DFT results

The reaction In-O + NH3 → In-NH2 + H-O of one molecule with one In-O bond in amorphous-phase InGaZnO4 (3-bond average, typical sites) was studied in rev-vdW-DF2 on r2SCAN+rVV10 geometries (remark: the same calculation in r2SCAN+rVV10 missed its lab check on reaction energies; a learned potential made the glass; the search is unsure in glasses with a metal; at some sites the attacked bond doesn't fully break), where its reaction energy ΔE referenced to the isolated molecule and the bare glass, negative if favorable equals 1.76 eV. Within r2SCAN+rVV10, the etch step (*NH)(*O)Si(OH)2 + H2O(g) + H2O(g) → (*NH)Si(OH)3 + *OH + H2O(g) (H2O breaking the Si-O back bond, with a second H2O as the proton's relay; once the site has reacted with 1 H2O) on amorphous Si2N2O surface with 1.7 NH2/nm², 3.4 OH/nm² and 3.4 NH/nm² (scission of the 1.66 Å bond at the Si with starting bonds Si-O 1.62, 1.63, 1.66 Å and Si-N 1.71 Å, in-plane cell area 1.18 nm²) (remark: not checked against measurements; its edge-sharing tetrahedra may be unusually reactive; one patch of a glass that a learned potential made; one site of one small amorphous model; the surface is metastable, as it has a lower form) is found to have a ΣE(isolated products) − ΣE(isolated reactants) of 0.33 eV and an E(adsorbed products) − E(separated reactants) of -0.36 eV. the Si2H6* → 2SiH3* step on Si-terminated NbSi2(10-12) + 16.3 F/nm² (in-plane cell area 1.53 nm²) was studied in optB88-vdW//rev-vdW-DF2 (remark: not checked against measurements; the surface itself rearranges; it may split as it lands; the layer rearranges into a higher form than its reference, and a lower one may exist; the layer has a lower arrangement that the search missed; may include a further rebuilding of the surface), where its reaction energy relative to isolated adsorbed species, without coadsorbate interactions equals 1.08 eV. Within r2SCAN+rVV10, the reaction Y-O + NH3 → Y-NH2 + H-O of one molecule with one Y-O bond in amorphous-phase Y2Si2O7 (3-bond average, typical sites) (remark: this method missed its lab check on reaction energies; a learned potential made the glass; the search is unsure in glasses with a metal; at some sites the attacked bond doesn't fully break) is found to have a reaction energy ΔE referenced to the isolated molecule and the bare glass, negative if favorable of 1.51 eV. CF3CCHC(CF2)O* → CF2CCHC(CF2)O* + F* on θ-CuAl2(101) (Al/Cu-terminated) was studied in r2SCAN+rVV10//rev-vdW-DF2 (remark: not checked against measurements), where its reaction energy relative to isolated adsorbed species, without coadsorbate interactions equals -1.23 eV. the surface step HCOOH* → HCO* + OH* on Ir (111) precovered by 1.9 (EtCp) per nm² (in-plane cell area 1.61 nm²) was studied in optB88-vdW//rev-vdW-DF2 (remark: not checked against measurements), where its reaction energy relative to isolated adsorbed species, without coadsorbate interactions equals 0.05 eV. the Br-loss step SiH2Br2* → SiH2Br* + Br* on the ScSi(010) slab (Sc/Si-terminated, bulk cell edges c < a < b) was studied in RPBE//rev-vdW-DF2 (remark: not checked against measurements; an adsorbate has partly split; a bond is so stretched that an adsorbate may be little more than its pieces), where its reaction energy relative to isolated adsorbed species, without coadsorbate interactions equals -0.75 eV. Within rev-vdW-DF2 on r2SCAN+rVV10 geometries, the reaction Al-N + HCl → Al-Cl + H-N of one molecule with one Al-N bond in amorphous Al3O3N (at one 1.97 Å bond picked as typical, with the attacked Al bonded to 3 O and 2 N, and the leaving N to 4 Al at angles of 88°, 98° and 124° to the bond) (remark: the same calculation in r2SCAN+rVV10 missed its lab check on reaction energies; a learned potential made the glass; other bonds change too; the search is unsure in glasses with a metal; the molecule falls apart with no barrier) is found to have a reaction energy ΔE referenced to the isolated molecule and the bare glass, negative if favorable of 2.10 eV. Within ωB97M-V//r2SCAN+rVV10, the etch step *Al + *OH + HI(g) → *Al-I + H2O(g) (HI turning OH into H2O) on amorphous Al2O3 with 7.2 OH per nm² (1.11 nm² cell) (remark: not checked against measurements; one patch of a glass that a learned potential made; other bonds change too; the surface is metastable, as it has a lower form) is found to have an energy change of reaction, separated reactants to products after desorption of -0.11 eV and a reaction energy to the adsorbed products, referenced to the separated reactants, excluding desorption of -0.71 eV. The reaction Si-O + H2S → Si-SH + H-O of one molecule with one Si-O bond in a-SiO2 (1 OH per 6 Si, Si36O75H6 supercell) (for one 1.63 Å Si–O bond chosen for its low-energy transition state, attacked Si coordinated by 4 O, leaving O by 2 Si, Si–O–Si angle 136°) was studied in r2SCAN on r2SCAN+rVV10 geometries (remark: the same calculation in r2SCAN+rVV10 missed its lab check on reaction energies; the glass is a bond-switching model), where its reaction energy ΔE referenced to the isolated molecule and the bare glass, negative if favorable equals 0.71 eV. Within rev-vdW-DF2, the reaction Ru(dmpd)2* → Ru(CH3C(CH)CHC(CH2)CH3)(dmpd)* + H* on Ru(0001) (dmpd: 2,4-dimethylpentadienyl) (remark: this method puts whole depositions too far uphill) is found to have a reaction energy relative to isolated adsorbed species, without coadsorbate interactions of -3.03 eV. Al(N(CH3)3)_ads → Al_ads + N(CH3)3_ads on NiAl(100) (Al termination) was studied in optB88-vdW//rev-vdW-DF2 (remark: this method puts whole depositions too far uphill), where its reaction energy relative to isolated adsorbed species, without coadsorbate interactions equals 0.00 eV. Within HSE06-D3(BJ)//r2SCAN+rVV10 with a ωB97M-V cluster correction, the etch step (*N)3Si(NH2) + HCl(g) → (*N)3SiCl + NH3(g) (HCl replacing NH2) on a-Si3N4 surface at coverages of 4.3 nm⁻² for NH2 and 4.3 nm⁻² for NH (Si site with initial Si-N bond lengths of 1.72, 1.75, 1.77 and 1.77 Å, cleavage of the 1.72 Å bond, 1.16 nm² surface cell) (remark: not checked against measurements; its edge-sharing tetrahedra may be unusually reactive; one patch of a glass that a learned potential made; one site of one small amorphous model; the surface is metastable, as it has a lower form) is found to have a ΣE(isolated products) − ΣE(isolated reactants) of -0.59 eV, an E(adsorbed products) − E(separated reactants) of -1.01 eV and an energy required to desorb the volatile reaction product of 0.42 eV. the dissociation of adsorbed CNH into adsorbed CN and adsorbed H on the Si-terminated (011) surface of IrSi (b < a < c setting) precovered with 15.3 Si per nm² (in-plane cell area 1.57 nm²) was studied in r2SCAN+rVV10//rev-vdW-DF2 (remark: not checked against measurements; the surface itself rearranges; an adsorbed state may be short-lived; the layer is metastable), where its reaction energy relative to isolated adsorbed species, without coadsorbate interactions equals -0.39 eV. The reaction AsH3(g) → AsH2* + H* (dissociative adsorption) at two atoms of one trimer (bare As and bare As) on InAs (111)B (clean, 2x2 reconstruction) (A = 1.92 nm² per surface cell) was studied in r2SCAN+rVV10 (remark: not checked against measurements; other bonds change too), where its energy of the product relative to the separated reactants equals 1.07 eV. Within rev-vdW-DF2, I transfer from adsorbed SiI2 to the Mo/Si-terminated tetragonal MoSi2(110) surface to give SiI* and I* (remark: not checked against measurements) is found to have a reaction energy relative to isolated adsorbed species, without coadsorbate interactions of -0.23 eV. Within r2SCAN+rVV10, the etch step *GaCl2 + Cl2(g) → *GaCl2-Cl + Cl (on 1 As), where Cl is shared with Ga (Cl2 splitting its Cl-Cl bond; once the site has reacted with 2 Cl2) on bare (110) surface of GaAs (simulation cell of 1.35 nm²) (remark: not checked against measurements) is found to have an E(product) − E(separated reactants) of -3.23 eV. the reaction Al(Me-amd)I2* → AlI2* + Me-amd* on Al-terminated Ni2Al3(10-11) (Me-amd: N,N'-dimethylacetamidinate) was studied in optB88-vdW//rev-vdW-DF2 (remark: this method puts whole depositions too far uphill; an adsorbate has partly split), where its reaction energy relative to isolated adsorbed species, without coadsorbate interactions equals -0.08 eV. The reaction H* + Cl* → HCl(g) (recombinative desorption) at neighbouring atoms of two dimers in one row (Ge-H and Sn-Cl) on otherwise H-covered Ge(001)-2×1 (2.56 nm² cell) was studied in RPBE//r2SCAN+rVV10 (remark: not checked against measurements), where its reaction energy to the separated products equals 1.45 eV. Within RPBE//rev-vdW-DF2, the reaction HCOOH* → HCO* + OH* on Mo(321) precovered with 1.2 PhEt per nm² (1.67 nm² cell, PhEt: ethylbenzene) (remark: not checked against measurements) is found to have a reaction energy relative to isolated adsorbed species, without coadsorbate interactions of -1.72 eV. Within r2SCAN on r2SCAN+rVV10 geometries, the reaction Si-O + HCl → Si-Cl + H-O of one molecule with one Si-O bond in amorphous HfSiO4 (mean over 3 typical bonds) (remark: the same calculation in r2SCAN+rVV10 missed its lab check on reaction energies; a learned potential made the glass; the search is unsure in glasses with a metal; many such bonds gave no path; at some sites the attacked bond doesn't fully break) is found to have a reaction energy ΔE referenced to the isolated molecule and the bare glass, negative if favorable of 1.49 eV. The reaction Si-O + HF → Si-F + H-O of one molecule with one Si-O bond in amorphous-phase Na2Si2O5 (minimum from a search over such bonds) was studied in PBE0-D3(BJ) on r2SCAN+rVV10 geometries (remark: the same calculation in r2SCAN+rVV10 missed its lab check on reaction energies; a learned potential made the glass; the search is unsure in glasses with a metal; the attacked bond doesn't fully break), where its reaction energy ΔE referenced to the isolated molecule and the bare glass, negative if favorable equals -1.34 eV. Within rev-vdW-DF2//r2SCAN+rVV10, the etch step (*Si)SiH3 + *Si-H → *Si-*Si + SiH4(g) (SiH4 leaving, with a neighbour's H; once the site has reacted with 2 H2) on slab of Si(110) whose top-layer atoms are each capped with one H (simulation cell of 1.25 nm²) (remark: r2SCAN+rVV10 missed its lab check on desorption; may include the relief of strain in an etched pit) is found to have a reaction energy to separated products of 0.03 eV and an energy required to desorb the volatile reaction product of 0.24 eV. Within RPBE//r2SCAN+rVV10, the reaction O-H* + O-Mn(iPr-amd)* → (O)2Mn* + HiPr-amd (later ligand exchange; following O-H* + Mn(iPr-amd)2 → O-Mn(iPr-amd)* + HiPr-amd; the grafted Mn is bonded to one O and one OH of the surface; iPr-amd = N,N'-diisopropylacetamidinato) on a-SiO2 surface, OH coverage 4.1 nm⁻² (A = 1.45 nm² per surface cell) (remark: not checked against measurements; a second program differs on some of this step's energies; one patch of a glass that a learned potential made) is found to have a reaction energy to the separated products of -0.07 eV, a ΔE(ads. products), pre-desorption reaction energy of -0.41 eV and an energy needed to release the adsorbed product into the gas phase of 0.34 eV. Within rev-vdW-DF2, H loss from HCN* to give CN* and H* on the Si-terminated (210) facet of HfSi (axis convention b < c < a) (remark: not checked against measurements) is found to have a reaction energy relative to isolated adsorbed species, without coadsorbate interactions of 0.14 eV. Within RPBE//r2SCAN+rVV10, the reaction SiH2Cl* → SiHCl* + H* (decomposition of an adsorbed fragment; the group's H moves to a surface Si atom that is three or more bonds from its site, and its Si atom bonds to a surface Ge atom that is two bonds from its site) at the two atoms of one dimer (Si-SiH2Cl and Si-Cl) on otherwise clean 2×1-reconstructed Si(001) with one Ge atom at the closest like top site that shares no bond with the site (A = 2.36 nm² per surface cell) (remark: not checked against measurements; a bare dimer is flat rather than buckled in some state; the reference surface relaxed to a lower form) is found to have an energy of reaction of 0.06 eV and a ΔEr to the product at the lowest-energy site found of -0.84 eV. Within rev-vdW-DF2, AlH(CH3)2_ad → AlH(CH3)_ad + CH3_ad on F-precovered RuAl(100) (Al-term., 13.0 F_ad/nm²) (in-plane cell area 1.07 nm²) (remark: this method puts whole depositions too far uphill; the surface itself rearranges; a bond is so stretched that an adsorbate may be little more than its pieces; the layer rearranges into a higher form than its reference, and a lower one may exist) is found to have a reaction energy relative to isolated adsorbed species, without coadsorbate interactions of -1.88 eV. The reaction Ge-Se + NH3 → Ge-NH2 + H-Se of one molecule with one Ge-Se bond in amorphous-phase GeSe2 (minimum from a search over such bonds) was studied in r2SCAN on r2SCAN+rVV10 geometries (remark: the same calculation in r2SCAN+rVV10 missed its lab check on reaction energies; a learned potential made the glass), where its reaction energy ΔE referenced to the isolated molecule and the bare glass, negative if favorable equals 0.22 eV. Within rev-vdW-DF2 on r2SCAN+rVV10 geometries, the reaction Al-O + H2 → Al-H + H-O of one molecule with one Al-O bond in amorphous-phase Zr2Al2O7 (for cleavage of one 1.81 Å bond chosen for its low final-state energy, with attack on Al bound to 5 O and the leaving O bridging 2 Al and 1 Zr at 104° and 136° to the cleaved bond) (remark: the same calculation in r2SCAN+rVV10 missed its lab check on reaction energies; a learned potential made the glass; other bonds change too; the search is unsure in glasses with a metal; the attacked bond doesn't fully break) is found to have a reaction energy ΔE referenced to the isolated molecule and the bare glass, negative if favorable of 1.00 eV. Within RPBE//rev-vdW-DF2, the AlH2F–H bond-breaking step AlH3F* → AlH2F* + H* on Al-terminated D023-ZrAl3(110) (remark: this method puts whole depositions too far uphill) is found to have a reaction energy relative to isolated adsorbed species, without coadsorbate interactions of -0.35 eV. The reaction O-SiH2(NHtBu)* + H2O → O-SiH2(OH)* + tBuNH2 (co-reactant's ligand exchange; following O-H* + SiH2(NHtBu)2 → O-SiH2(NHtBu)* + tBuNH2; the grafted Si is bonded to two O of the surface) on m-HfO2(-111) surface with mixed hydroxylation, 2.3 bridging and 2.3 terminal OH per nm² (A = 1.31 nm² per surface cell) was studied in ωB97M-V//r2SCAN+rVV10 (remark: not checked against measurements; other bonds change too), where its energy change on going from the separated reactants to the separated products equals -0.25 eV, its reaction energy to the adsorbed product state, referenced to the separated reactants, before desorption equals -1.11 eV and its energy needed to release the adsorbed product into the gas phase equals 0.86 eV. The reaction Si-O + CH3OH → Si-OCH3 + H-O of one molecule with one Si-O bond in SiOCN glass (H atomic fraction 11%, model stoichiometry Si40O40N18C10H14) (minimum from a search over such bonds) was studied in PBE0-D3(BJ) on r2SCAN+rVV10 geometries (remark: the same calculation in r2SCAN+rVV10 missed its lab check on reaction energies; the glass is a bond-switching model), where its reaction energy ΔE referenced to the isolated molecule and the bare glass, negative if favorable equals -0.98 eV.